* PoGa2S4 (I4/m): optB88-vdW mean electron effective mass 0.33 m_e
* HfTa2Ru3 (P4/mmm): LDA density of states within about 0.2 eV of the Fermi level 1.121 states/eV per atom
* Mg₂SiTe₃Se (Cm): HSEsol+SOC (remark: doubtful: it includes the strain energy of another functional's geometry) energy of mixing from Mg2SiSe4 and Mg2SiTe4 in the I-42m structure 7.193 meV/atom
* FrBiF₆ (francium bismuth fluoride) (R3̄): PET-MAD-S 1.6 (machine-learned potential) elastic constant C11 37.11 GPa, elastic constant C12 17.36 GPa, elastic constant C13 9.02 GPa, elastic constant C33 48.25 GPa, elastic constant C44 -13.04 GPa
* ordered MoSSe₀.₅Te₀.₅ (P3m1): rVV10 (remark: without LO-TO splitting) highest zone-center phonon frequency 361 cm-1
* CsRbTe (cesium rubidium telluride) (P4/nmm), -1.5% (001) biaxial strain: DD-RSH-CAM computed band gap 3.71 eV
* Y₂NiZnSi₂ (yttrium nickel zinc silicide) (Pmm2), pressurized to 5 GPa: HSEsol computed band gap 0.00 eV
* ordered SrLuCuSe₁.₅S₁.₅ (Cm): PET-MAD-S 1.6 (machine-learned potential) volume 22.4 Å³/atom